Calculated properties

Formula  Space group  Functional  Heat of formation [eV per atom]
Ga2AsSb  Pmc21  MACE-MPA-0+D3(BJ) (machine-learned potential)  -0.20